Calculated properties

According to LC-ωPBE-D3(BJ)/SMD//B3LYP-D4, aqueous Sn-O scission with HF2⁻ as the etching species (Sn(OH)3-OSn(OH)3 cluster for SnO2) (1 M etchant, 3 more waters treated explicitly, bond from the metal to the incoming group forms first) (remark: this method missed its lab check; the metal has fewer neighbors than in many solids, so may react far more easily than its film; the metal may hold too few waters; ωB97M-V's barriers on metals are below measured ones; forms with a further bridge, which can be much lower, were left out) has an overall free-energy barrier ΔG‡ (25 °C, largest climb from the reactants or any earlier minimum) of 56.4 kJ/mol and a log10 of the reaction rate per bond in 1/s from the Eyring equation at 25 °C with 1 M etchant of 2.9. At the optB88-vdW//rev-vdW-DF2 level, CH2C(O)CHCC_ads on rhodium (100) (remark: the same calculation in rev-vdW-DF2 missed its lab check) shows a formation energy w.r.t. CH4(g) + H2O(g) + H2(g) of 4.92 eV. At the r²SCAN+rVV10 level, the band of the scissor of NH2 bonded to Hf and Si (mixed with the scissor of NH2 bonded to Hf; scissor of NH2 bonded to Si; 2 modes per cell) at the reacting site after the step N-HfCl(NH2)2* + NH3 → N-Hf(NH2)3* + HCl (earlier: HfCl4 binds at N-H and loses Cl as HCl, then NH3 replaces the grafted group's Cl with NH2, releasing HCl (twice)) on β-Si3N4(0001) with 6.0 NH2/nm² and 6.0 NH/nm² (cell covering 1.5 square nanometres) (remark: such values missed their lab check in r2SCAN+rVV10; the product may have lower forms) shows an intensity-weighted harmonic frequency ΣI_iω_i/ΣI_i of 1572 cm-1 and a harmonic wavenumber after deuteration (H → D) of 1164 cm-1. According to PBEsol ΔSCF on r²SCAN+rVV10 geometries, a surface Pd atom (bonded to 9 Pd, and to C of the adsorbate; 0.1 Å above the adsorbate-free surface's top heavy atom) beside the adsorbed product of the step ZnEt2 → ZnEt* + Et* on clean Pd(111) (adsorbed at an areal density of 0.95/nm²) (remark: its lab check passed, but had no case like this; the product may have lower forms) has a Pd 3d5/2 binding energy (referenced to the Fermi level, calibrated to one measured line) of 335.83 eV and a Pd 3d5/2 CLS relative to the substrate component of 0.74 eV.